| compound | case | method | remark | result |
|---|---|---|---|---|
| amorphous SiO₂ with 4.1 OH groups/nm² | Si atom (bonded to 2 F, and to O of the surface) of intact adsorbed SiF2, surface concentration Γ = 0.69 nm⁻² | r²SCAN+rVV10 | one small patch, and a learned potential made the glass; the surface is metastable, as it has a lower form; at best metastable, as a reacted form is lower | length of the shortest silicon–fluorine bond 1.63 angstrom; longest Si–F bond length 1.68 angstrom; d(Si–O_surf) 2.02 angstrom; vertical position with respect to the top non-H surface atom prior to adsorption 1.7 angstrom |
| bare W(110) | Si atom (in F3Si; bonded to 3 F, and to W of the surface) of reacted SiF4 (split into F3Si (on W) and F (on W)), coverage 0.88 per nm² | r²SCAN+rVV10 | other products may be lower | length of the shortest silicon–fluorine bond 1.58 angstrom; longest Si–F bond length 1.66 angstrom; d(Si–W_surf) 2.48 angstrom; vertical position with respect to the top non-H surface atom prior to adsorption 2.2 angstrom |